Within r2SCAN+rVV10, AsS [No. 37] is found to have a net magnetization of 0.0 μ_B/atom.
SrAu4Tl [F-43m] was studied in r2SCAN, where its net magnetization equals 0.0 μ_B/atom.
Within r2SCAN, S4Sc2Zr [No. 12] is found to have a net magnetization of 0.0 μ_B/atom.
CoH3Hf [No. 63] was studied in r2SCAN, where its net magnetization equals 0.0 μ_B/atom.
Within r2SCAN+rVV10, BKSe2 [No. 70] is found to have a net magnetization of 0.0 μ_B/atom.
F2K3NaO6P2 [No. 164] was studied in HSE06, where its net magnetization equals 0.0 μ_B/atom.
Cs2GeCl2F4 [I4/mmm] was studied in r2SCAN+rVV10, where its net magnetization equals 0.0 μ_B/atom.
Within r2SCAN, AsSeW [No. 38] is found to have a net magnetization of 0.0 μ_B/atom.
LiZn3 [Imm2] was studied in r2SCAN, where its net magnetization equals 0.0 μ_B/atom.
SmCrSe3 [Pnma] was studied in r2SCAN (remark: 4f moments left out), where its net magnetization equals 0.0 μ_B/atom.
Within r2SCAN, Br2OTh [No. 11] is found to have a net magnetization of 0.0 μ_B/atom.
Within r2SCAN+rVV10, NaSe2Sm [No. 166] (remark: 4f moments left out) is found to have a net magnetization of 0.0 μ_B/atom.
Within r2SCAN+rVV10, H6SiSr [No. 148] is found to have a net magnetization of 0.0 μ_B/atom.
ILa2Ru2 [No. 194] was studied in r2SCAN+rVV10 (remark: the magnetic order is undecided), where its net magnetization equals 0.3 μ_B/atom.
Within vdW-DF3-opt2, ClZr [No. 164] is found to have a net magnetization of 0.0 μ_B/atom.
DyTl3 [No. 123] was studied in r2SCAN (remark: 4f moments left out), where its net magnetization equals 0.0 μ_B/atom.